First-principles data

Crystal & Case & Method & Remark & Result \\
\hline
O interstitial at the interface between Si0.5Ge0.5 and the Si(001) substrate & 1.69×10¹⁴/cm² & r2SCAN & the alloy is an ordered stand-in & E(interstitial in Si interior) − E(main interface site) 0.09 eV; energy of an interstitial at the interface relative to the main interface site 0.00 eV; energy of an interstitial in bulk Si0.5Ge0.5 relative to the main interface site -0.03 eV \\
N in place of Si at the interface of Sc3Si5(11-20) on Si(001) & 1.12×10¹⁴ per cm² & HSE06 & another sort of site lies lower; an idealized interface; the same calculation in r2SCAN failed its lab check & substitutional impurity energy in the third atomic plane of silicon, referenced to the principal interface site 1.01 eV; energy of an interstitial at the interface relative to the main interface site -0.84 eV; energy difference between the Si-substitutional interface site and the main interface site (former minus latter) 0.00 eV; substitutional impurity energy on the silicon site in the bulk region of Sc3Si5, referenced to the principal interface site 0.16 eV \\